Calculated properties

Sc2Ni6Si, (0001) film, about 11 Å thick (on the ordered crystal's own axes)
functional: PBEsol+DMFT
maximum PM-phase persistent d-shell moment: 0.044 μ_B
instantaneous d-shell moment (maximum over sites): 0.996 μ_B
m*/m_band: 1.261

ferberite (ferrous tungstate)
functional: PBEsol+DMFT
maximum PM-phase persistent d-shell moment: 3.801 μ_B
instantaneous d-shell moment (maximum over sites): 3.832 μ_B

tetragonal YCo2SiP (space group I4mm), Fe_Co, 1 in every 10 substituted
functional: PBEsol+DMFT
maximum PM-phase persistent d-shell moment: 0.260 μ_B
instantaneous d-shell moment (maximum over sites): 1.671 μ_B

tetragonal TiVSi (space group P4/nmm)
functional: PBEsol+DMFT
maximum PM-phase persistent d-shell moment: 0.145 μ_B
instantaneous d-shell moment (maximum over sites): 1.832 μ_B
m*/m_band: 1.218